Task: estimate the rev-vdW-DF2 result for orthorhombic Pb<sub>4</sub>GeSn<sub>3</sub> (Cmm2) (remark: doubtful: it includes the strain energy of another functional's geometry).
Answer: formation enthalpy 0.21 eV/atom

Task: estimate the MACE-MPA-0 (machine-learned potential) result for rhombohedral CaMgSn<sub>2</sub>O<sub>6</sub> (R3).
Answer: formation enthalpy -2.32 eV/atom

Task: estimate the RPA@r²SCAN result for orthorhombic AuP (Imma) (remark: doubtful: it includes the strain energy of another functional's geometry).
Answer: formation enthalpy -0.04 eV/atom

Task: estimate the r2SCAN result for rhombohedral Ge<sub>5</sub>C<sub>3</sub> (R3m).
Answer: formation enthalpy 0.48 eV/atom

Task: estimate the r²SCAN+SOC result for tetragonal V<sub>2</sub>AgGa (P4/mmm).
Answer: formation enthalpy 0.06 eV/atom

Task: estimate the GAM result for trigonal CaCu<sub>2</sub>Se<sub>2</sub> (P-3m1).
Answer: formation enthalpy -0.55 eV/atom

Q: What does r²SCAN+D3(BJ) give for rhombohedral Cu<sub>2</sub>ZrCl<sub>6</sub> (R3)?
A: The formation enthalpy is -1.45 eV/atom.

Q: What does PET-OMat-S (machine-learned potential) give for rhombohedral La<sub>2</sub>CoGa (R3m)?
A: The formation enthalpy is -0.31 eV/atom.